First-principles data

amorphous Al2O3 with 7.2 OH per nm², Mo(CO)6 adsorbed on a full inhibitor layer of 1-octanethiol (bound by OctSH + OH* → C8H17S* + H2O; 4.5 per nm²), 1.11 nm² cell
functional: r2SCAN+rVV10
remark: one patch of a glass that a learned potential made; the slab has a lower form
shortest distance from the molecule's O to an inhibitor's H: 2.44 Å
height of the precursor's Mo above the undisturbed layer's top heavy atom: 1.5 Å
net Bader charge of the adsorbed molecule: -0.02 e

clean (100)-oriented TiN surface, MoO2Cl2 adsorbed on a full inhibitor layer of aniline (bound by aniline → C6H6N* + ½ H2; 4.5 per nm²), supercell area of 1.78 nm²
functional: r2SCAN+rVV10
remark: it binds more strongly between the inhibitors; its electronic state is in doubt
shortest distance from the molecule's O to an inhibitor's H: 2.52 Å
height of the precursor's Mo above the undisturbed layer's top heavy atom: 3.2 Å
net Bader charge of the adsorbed molecule: -0.28 e

clean (110) surface of tungsten, Mo(CO)6 adsorbed on a full inhibitor layer of acetic acid (bound by AcOH → C2H3O2* + ½ H2; 7.4 per nm²), less one molecule per cell,, supercell area of 1.48 nm²
functional: r2SCAN+rVV10
shortest distance from the molecule's O to an inhibitor's H: 2.63 Å
height of the precursor's Mo above the undisturbed layer's top heavy atom: 4.4 Å
net Bader charge of the adsorbed molecule: -0.13 e

clean (0001) surface of ruthenium, RuO4 adsorbed on a full inhibitor layer of butanal (bound by butanal → C4H7O* + ½ H2; 3.8 per nm²), supercell area of 1.57 nm²
functional: r2SCAN+rVV10
remark: it binds more strongly between the inhibitors; the adsorbed precursor is ionized, so this holds only at about one per cell
shortest distance from the molecule's O to an inhibitor's H: 2.32 Å
height of the precursor's Ru above the undisturbed layer's top heavy atom: 0.8 Å
net Bader charge of the adsorbed molecule: -0.55 e

clean (110) surface of molybdenum, Mo(CO)6 adsorbed on a full inhibitor layer of trimethylamine (bound by NMe3 → C3H8N* + ½ H2; 3.3 per nm²), supercell area of 1.54 nm²
functional: r2SCAN+rVV10
remark: it binds more strongly between the inhibitors
shortest distance from the molecule's O to an inhibitor's H: 2.57 Å
height of the precursor's Mo above the undisturbed layer's top heavy atom: 3.0 Å
net Bader charge of the adsorbed molecule: -0.21 e

Si(100) (2×1) reconstructed surface with every dimer atom capped by one H, tricarbonyl(trimethylenemethane)ruthenium adsorbed on a full inhibitor layer of butylphosphonic acid (bound by BuPO3H2 + H* → PC4H10O3* + H2; 5.1 per nm²), supercell area of 1.18 nm²
functional: r2SCAN+rVV10
shortest distance from the molecule's O to an inhibitor's H: 2.59 Å
height of the precursor's Ru above the undisturbed layer's top heavy atom: 2.6 Å

hydroxylated m-ZrO2(-111) with 4.5 bridging OH/nm², tricarbonyl(trimethylenemethane)ruthenium adsorbed on a full inhibitor layer of bis(dimethylamino)dimethylsilane (bound by SiMe2(NMe2)2 + H* → SiC4H12N* + C2H7N; 2.3 per nm²), supercell area of 1.33 nm²
functional: r2SCAN+rVV10
remark: the reference layer relaxed to a lower form
shortest distance from the molecule's O to an inhibitor's H: 2.50 Å
height of the precursor's Ru above the undisturbed layer's top heavy atom: 3.1 Å
net Bader charge of the adsorbed molecule: -0.02 e

a-Si3N4 surface bearing 4.3 NH2 groups and 4.3 NH groups per nm², RuO4 adsorbed on a full inhibitor layer of benzenethiol (bound by PhSH + NH2* → C6H5S* + NH3; 3.4 per nm²), supercell area of 1.16 nm²
functional: r2SCAN+rVV10
remark: one patch of a glass that a learned potential made; the slab has a lower form
shortest distance from the molecule's O to an inhibitor's H: 2.37 Å
height of the precursor's Ru above the undisturbed layer's top heavy atom: 1.2 Å
net Bader charge of the adsorbed molecule: -0.12 e